DFT results

When a (0001) slab of rhombohedral Ti₂TaAu₃C₂ (R3̄m, No. 166) (slab: large) is calculated with BEEF-vdW, on RPBE's structures, the BEEF-vdW hydrogen adsorption energy E_ads is 0.29 eV, the OH adsorption energy (BEEF-vdW) is 0.61 eV and the ΔΔE_ads(H − OH) from DFT with BEEF-vdW is -0.32 eV.

We ran BEEF-vdW, on RPBE's structures on the (120) surface of Ti2CuAuSi2 (Pmn21) (slab: large) and found that its BEEF-vdW hydrogen adsorption energy E_ads is -0.11 eV.

When the (111) surface of NiAg27In4 (Pm-3m) (slab: large) is calculated with BEEF-vdW, on RPBE's structures, the BEEF-vdW hydrogen adsorption energy E_ads is -0.06 eV, the BEEF-vdW chlorine adsorption energy E_ads is -1.17 eV and the ΔE_H* − ΔE_Cl* from BEEF-vdW is 1.12 eV.

When a (100) slab of triclinic Ni₃RhAs₄Se₄ (P1, No. 1) (slab: large) is calculated with BEEF-vdW, on RPBE's structures, the BEEF-vdW hydrogen adsorption energy E_ads is 0.30 eV, the BEEF-vdW sulfur adsorption energy E_ads is 0.21 eV and the ΔE_H* − ΔE_S* from BEEF-vdW is 0.10 eV.

We ran BEEF-vdW, on RPBE's structures on the (001) surface of TiNbPt3 (I4mm) (slab: large) and found that its BEEF-vdW hydrogen adsorption energy E_ads is 0.15 eV.

We ran BEEF-vdW, on RPBE's structures on a (111) slab of CrB-type nickel monoboride (slab: large) and found that its BEEF-vdW hydrogen adsorption energy E_ads is -0.31 eV, its BEEF-vdW chlorine adsorption energy E_ads is -0.91 eV and its ΔE_H* − ΔE_Cl* from BEEF-vdW is 0.61 eV.

When a (001) slab of monoclinic Cs₆RhPd₂₃Te₁₂ (Cm, No. 8) is calculated with BEEF-vdW, on RPBE's structures (remark: relaxed again to a volume 8% larger than its try's), the BEEF-vdW hydrogen adsorption energy E_ads is 0.05 eV.

When a (111) slab of CaF2-type nickel disilicide is calculated with BEEF-vdW, on RPBE's structures, the BEEF-vdW hydrogen adsorption energy E_ads is -0.18 eV, the CO adsorption energy (BEEF-vdW) is -0.08 eV and the ΔΔE_ads(H − CO) from DFT with BEEF-vdW is -0.10 eV.

When a (0001) slab of hexagonal TaMoS₃ (P6₃22, No. 182) (slab: large) is calculated with BEEF-vdW, on RPBE's structures, the BEEF-vdW hydrogen adsorption energy E_ads is -0.72 eV, the BEEF-vdW nitrogen adsorption energy E_ads is -1.61 eV and the ΔE_H* − ΔE_N* from BEEF-vdW is 0.89 eV.

We ran BEEF-vdW, on RPBE's structures on the (110) surface of RbPtSb (P213) (slab: large) and found that its BEEF-vdW hydrogen adsorption energy E_ads is -0.06 eV, its CO adsorption energy (BEEF-vdW) is -1.15 eV and its ΔΔE_ads(H − CO) from DFT with BEEF-vdW is 1.09 eV.

When the (100) surface of Pd2B (Pa-3) is calculated with BEEF-vdW, on RPBE's structures, the BEEF-vdW hydrogen adsorption energy E_ads is -0.17 eV, the BEEF-vdW sulfur adsorption energy E_ads is -1.32 eV and the ΔE_H* − ΔE_S* from BEEF-vdW is 1.15 eV.

We ran BEEF-vdW, on RPBE's structures on a (110) slab of L21 Ni₂NbSn (slab: large) and found that its BEEF-vdW hydrogen adsorption energy E_ads is -0.62 eV.

We ran BEEF-vdW, on RPBE's structures on a (112̄1) slab of hexagonal niobium disilicide (slab: large) and found that its BEEF-vdW hydrogen adsorption energy E_ads is -0.03 eV.

We ran BEEF-vdW, on RPBE's structures on a (131) slab of monoclinic TiV₂C₃ (C2/m, No. 12) and found that its BEEF-vdW hydrogen adsorption energy E_ads is -0.03 eV.

When a (100) slab of cubic Ti₇TaC₈ (Fm3̄m, No. 225) is calculated with BEEF-vdW, on RPBE's structures, the BEEF-vdW hydrogen adsorption energy E_ads is -0.32 eV, the OH adsorption energy (BEEF-vdW) is -0.16 eV and the ΔΔE_ads(H − OH) from DFT with BEEF-vdW is -0.16 eV.

We ran BEEF-vdW, on RPBE's structures on the (001) surface of HfOs2Al2 (I4/mmm) (slab: large) and found that its BEEF-vdW hydrogen adsorption energy E_ads is -0.36 eV.